Calculated properties

Task: estimate the LAK + Boltzmann transport with a constant mean free path result for intermetallic KGa (Pnma) (r2SCAN-relaxed structure, b < c < a) (remark: not checked against measurements).
Answer: transverse orbital magnetoresistance Δρ/ρ (averaged over three axes, with field times mean free path at 100 T nm) 7.7 %, transverse orbital magnetoresistance Δρ/ρ (averaged over three axes, with field times mean free path at 1000 T nm) 120 %, longitudinal orbital magnetoresistance Δρ/ρ (averaged over three axes, with field times mean free path at 100 T nm) 4.2 % and longitudinal orbital magnetoresistance Δρ/ρ (averaged over three axes, with field times mean free path at 1000 T nm) 42 %

Q: What does DD-r²SCAN give for a vacancy of La next to interstitial H in hexagonal La2O3 (P-3m1) (in its lowest form at each charge) (remark: not checked against measurements)?
A: The lowest principal value of the elastic dipole (positive if it expands the crystal) (charge -2, Fermi level at the valence band top) is 3.2 eV, the middle principal value of the elastic dipole (positive if it expands the crystal) (charge -2, Fermi level at the valence band top) is 5.5 eV and the highest principal value of the elastic dipole (positive if it expands the crystal) (charge -2, Fermi level at the valence band top) is 6.7 eV.

Task: estimate the DD-r²SCAN result for a gallium–nitrogen divacancy ($\mathrm{Vac_{Ga}}$–$\mathrm{Vac_{N}}$) in wurtzite GaN (N↑ − N↓ equivalent to 2 μB at q = +2 and 1 μB at q = +1) (remark: from an extrapolated curve; such barriers missed their lab check, and real ones can be far lower).
Answer: classical capture barrier from the configuration-coordinate curves (electron capture at charge +2) 1.74 eV

Q: What does DFT (r2SCAN) give for nitrogen incorporated in place of oxygen in an amorphous InGaZnO$_{4}$ network quenched at 270 kelvin per picosecond (on a host O site, original nearest neighbours Zn (1.87 Å), Zn (1.98 Å), In (2.08 Å) and In (2.22 Å)) (remark: a learned potential made the glass; not checked against measurements, and a related check on crystals missed; one site in one model; includes a lasting rearrangement of the glass)?
A: The transition level above valence band (+1/-1) is 0.81 eV.

Task: estimate the ωB97X-D3(BJ) result for gaseous Re(O)H⁺ (doublet, cation of: hydridooxorhenium) (remark: a ground state's spin is unsure).
Answer: Re-O distance 1.604 Å, Re-H distance 1.628 Å and H-Re-O angle 97 degrees

Task: estimate the ωB97M-V//ωB97X-D3(BJ) result for gaseous Si(SiCl3)Cl (name: chloro(trichlorosilyl)silicon).
Answer: change in the cation's energy on relaxing from the neutral's geometry -0.47 eV and change in the anion's energy on relaxing from the neutral's geometry -0.40 eV

Task: estimate the HSE06 on r²SCAN+rVV10 geometries result for zinc blende Al0.75Sc0.25N with La on 8.33% of the cation sites (stress-free, one quasi-random Al32Sc12La4N48 cell) (remark: not checked against measurements).
Answer: energy relative to the wurtzite phase 107.4 meV per formula unit

Task: estimate the CCSD(T)//PBE0-D3(BJ) result for the gas-phase reaction TiF4 + NH3 → TiF3(NH2) + HF (remark: not checked against measurements; the saddle lies below the separated products; the barrier from the reactants' complex may be much higher).
Answer: activation enthalpy at 298 K (one step, from separated reactants) 70.5 kJ/mol

Task: estimate the harmonic transition-state theory on rev-vdW-DF2 result for the reaction CH2C(C)O* + O* → CHC(C)O* + OH* on Mo(110) (remark: this method missed its lab check on barriers).
Answer: log10 of the forward rate constant in s⁻¹ (200 °C, per site at unit coverages) -4.5, log10 of the forward rate constant in s⁻¹ (300 °C, per site at unit coverages) -1.5, log10 of the forward rate constant in s⁻¹ (400 °C, per site at unit coverages) 0.7 and log10 of the backward rate constant in s⁻¹ (300 °C, per site at unit coverages) 8.5

Q: What does PBEsol (partly with r²SCAN force constants) + T-matrix and Boltzmann transport give for In-site Ga ($\mathrm{Ga_{In}}$) in cubic InAs (F$\bar{4}$3m) (1 × 10²⁰ neutral defects per cubic centimeter) (remark: the same calculation in r2SCAN missed its lab check; the host's gap nearly or wholly closes in this functional)?
A: The reduction of the lattice thermal conductivity at 300 K is 18 % and the added thermal resistivity at 300 K is 11 m K/kW.

Task: estimate the rev-vdW-DF2 result for the band of the Si-Si stretch of SiH2 bonded to two Si (mixed with the motion of the slab's own bonds; the lower in wavenumber of 2 such; one mode per cell) at the reacting site after the step SiH2(g) → SiH2* (at the two atoms of one dimer (bare Si and bare Si)) on clean, 2×1-reconstructed (001) face of silicon (cell area 2.4 nm²) (remark: not checked against measurements; the product may have lower forms; less sure, as it couples to atoms that were held).
Answer: infrared intensity (per cell, field normal to the surface) 0.0 km/mol

Task: estimate the RPBE on r²SCAN+rVV10 geometries result for one Ni atom on free-standing graphene with a six-atom hole (one ring) whose 6 rim atoms each carry one H (remark: the same calculation in r2SCAN+rVV10 missed its lab check).
Answer: binding energy (at its deepest site, against the free atom, positive if bound) 1.15 eV, energy relative to the free atom (at the transition state for passing through) -0.21 eV, energy relative to an adatom on the pristine sheet (at its deepest site) -0.39 eV and energy relative to an adatom on the pristine sheet (at the transition state for passing through) 0.54 eV

Task: estimate the HSE06 ΔSCF on r²SCAN geometries result for an In atom (neighbours O at 2.11, 2.21, 2.22, 2.34 and 2.46 Å; H at 1.84 Å; nearest metal In at 3.36 Å; 1.84 Å from the defect) at an O vacancy holding two H (charge 0; as two H on metals; the missing O was bonded to 3 In; nearest metals In at 1.7 Å, In at 2.3 Å, In at 2.3 Å, In at 3.1 Å and In at 3.6 Å) in amorphous In-Ga-Zn-O (In:Ga:Zn = 10:1:1) (remark: not checked against measurements; a learned potential made the glass).
Answer: core-level In 3d binding-energy shift (relative to its element's mean in the defect-free film) 0.30 eV

Task: estimate the LAK + Boltzmann transport with a constant mean free path result for delta-YH$_{2}$ (Fm$\bar{3}$m) (DFT-r2SCAN optimised crystal structure) (remark: the same calculation in r2SCAN missed its lab check).
Answer: ordinary weak-field Hall coefficient at 295 K (negative if electron-like) 0.129 ×10⁻¹⁰ m³/C

Q: What does ωB97M-V//ωB97X-D3(BJ) give for gaseous VOF (name: fluorooxovanadium)?
A: The V 4s share of the extra electron's orbital in the relaxed anion is 57 %, the V 3d share of the extra electron's orbital in the relaxed anion is 24 %, the O 2p share of the extra electron's orbital in the relaxed anion is 6 %, the share of the extra electron's orbital in the relaxed anion that lies outside the free atoms' occupied shells is 12 % and the root-mean-square radius of the extra electron's orbital in the relaxed anion is 1.9 Å.

Task: estimate the RPBE//r²SCAN+rVV10 result for the reaction WCl4* → WCl3* + Cl* (further dissociation; following WCl5 → WCl4* + Cl*; the grafted W is bonded to four W of the surface) on W(110) clean surface (1.13 nm² surface cell) (remark: not checked against measurements).
Answer: reaction energy (to the product, at the best site found) 0.15 eV